Calculations on an N atom (bonded to 3 C, and to Al of the surface) of intact adsorbed NMe3 on bare α-Al2O3(0001) (coverage 0.73 per nm²) with r2SCAN+rVV10 yield a d(N–C) of 1.48 Å, an interatomic distance of the N-Al bond (adsorbate to substrate) of 1.97 Å and a height above the topmost non-hydrogen atom of the adsorbate-free surface of 2.3 Å.
Calculations on an N atom (in C6H18HfN3; bonded to 2 C and Hf; one of 2 alike) of the adsorbed product of the step Hf(NMe2)4 → Hf(NMe2)3* + NMe2* on bare Ge(100), with buckled dimers (p(2×2)) (coverage 0.78 per nm²) with r2SCAN+rVV10 (remark: the product may have lower forms) yield a d(N–C) of 1.45 Å, a d(N–Hf) of 1.99 Å and a height above the topmost non-hydrogen atom of the adsorbate-free surface of 3.2 Å.
Calculations on an N atom (bonded to 2 C and Ta, and to Ga of the surface) of intact adsorbed Ta(NMe2)5 on pristine am-InGaZnO4 surface (θ = 0.86 nm⁻²) with r2SCAN+rVV10 (remark: one small patch, and a learned potential made the glass; partly dissociated, with a bond stretched by over 18%; at best metastable, as a reacted form is lower; a bond of the surface opens) yield a d(N–C) of 1.49 Å, a d(N–Ta) of 2.48 Å, an interatomic distance of the N-Ga bond (adsorbate to substrate) of 1.91 Å and a height above the topmost non-hydrogen atom of the adsorbate-free surface of -0.2 Å.
Calculations on an N atom (bonded to 2 C and Sn) of intact adsorbed Sn(NMe2)4 on bare CoSi2(111), ending in a Si-Co-Si trilayer (coverage 0.91 per nm²) with r2SCAN+rVV10 (remark: partly dissociated, with a bond stretched by over 18%; at best metastable, as a reacted form is lower) yield a d(N–C) of 1.45 Å, a d(N–Sn) of 2.07 Å and a height above the topmost non-hydrogen atom of the adsorbate-free surface of 4.0 Å.
With r2SCAN+rVV10, we obtain for an N atom (bonded to 2 C, and to Ru of the surface) of intact adsorbed pyridine on Ru(0001) with a quarter monolayer of atomic oxygen adsorbed at hcp hollows in a (2×2) arrangement (θ = 0.99 nm⁻²) a d(N–C) of 1.35 Å, an interatomic distance of the N-Ru bond (adsorbate to substrate) of 2.21 Å and a height above the topmost non-hydrogen atom of the adsorbate-free surface of 1.1 Å.
With r2SCAN+rVV10, we obtain for an N atom (in C2H6N; bonded to 2 C, and to Hf of the surface) of the adsorbed product of the step Hf(NMe2)4 → Hf(NMe2)3* + NMe2* on clean monoclinic HfO2(-111) surface (θ = 0.76 nm⁻²) (remark: the product may have lower forms) a d(N–C) of 1.45 Å, an interatomic distance of the N-Hf bond (adsorbate to substrate) of 2.08 Å and a height above the topmost non-hydrogen atom of the adsorbate-free surface of 1.3 Å.
Calculations on an N atom (in C6H14N; bonded to 2 C, and to 2 Mo of the surface) of the adsorbed product of the step SiH3(NiPr2) → SiH3* + NiPr2* on adsorbate-free Mo(110) (θ = 0.89 nm⁻²) with r2SCAN+rVV10 (remark: the product may have lower forms) yield a d(N–C) of 1.49 Å, a minimum N–Mo bond distance to the substrate of 2.22 Å, a longest N–Mo bond length to the surface of 2.24 Å and a height above the topmost non-hydrogen atom of the adsorbate-free surface of 1.9 Å.
With r2SCAN+rVV10, we obtain for an N atom (in C9H24HfN3; bonded to 2 C and Hf; one of 3 alike) of the adsorbed product of the step Si-H* + Hf(NEtMe)4 → Si-Hf(NEtMe)3* + HNEtMe on Si(100)-(2×1), with one H on each dimer atom (coverage 0.85 per nm²) (remark: the product may have lower forms) a d(N–C) of 1.45 Å, a d(N–Hf) of 2.00 Å and a height above the topmost non-hydrogen atom of the adsorbate-free surface of 3.3 Å.
With DFT (r2SCAN), we obtain for a nitrogen interstitial defect in 4H-SiC [No. 186] (4H polytype, charge state 0, point group Cs) a N–C bond length at the defect of 1.378 Å and a net integrated spin magnetization of 1 μ_B.
With r2SCAN+rVV10, we obtain for an N atom (in C7H14HfN3; bonded to 2 C and Hf; accepting an H bond from N) of the adsorbed product of the step N-Hf(C5H5)(NMe2)2* + N2H4 → N-Hf(C5H5)(NMe2)(NHNH2)* + HNMe2 (earlier: HfCp(NMe2)3 binds at N-H and loses NMe2 as HNMe2) on β-Si3N4(0001) with 6.0 NH2 and 6.0 NH per nm² (coverage 0.67 per nm²) (remark: the product may have lower forms) a d(N–C) of 1.45 Å, a d(N–Hf) of 2.08 Å, a H···A hydrogen-bond length (accepted from N) of 2.25 Å and a height above the topmost non-hydrogen atom of the adsorbate-free surface of 2.6 Å.
With r2SCAN+rVV10, we obtain for an N atom (bonded to 2 C and Zr, and to Rh of the surface; one of 3 alike) of intact adsorbed ZrCp(NMe2)3 on adsorbate-free Rh(111) (θ = 1.01 nm⁻²) a d(N–C) of 1.46 Å, a d(N–Zr) of 2.20 Å, an interatomic distance of the N-Rh bond (adsorbate to substrate) of 2.14 Å and a height above the topmost non-hydrogen atom of the adsorbate-free surface of 2.3 Å.
With r2SCAN+rVV10, we obtain for an N atom (in C8H20MoN3; bonded to C and Mo; accepting an H bond from O; one of 2 alike) of the adsorbed product of the step O-Mo(NtBu)2(NMe2)* + NH3 → O-Mo(NtBu)2(NH2)* + HNMe2 (earlier: Mo(NtBu)2(NMe2)2 binds at O-H and loses NMe2 as HNMe2) on α-cristobalite SiO2(101) slab with single (Q3) silanols at a coverage of 4.9 nm⁻² (θ = 0.61 nm⁻²) (remark: the product may have lower forms) a d(N–C) of 1.45 Å, a d(N–Mo) of 1.75 Å, a H···A hydrogen-bond length (accepted from O) of 2.32 Å and a height above the topmost non-hydrogen atom of the adsorbate-free surface of 2.1 Å.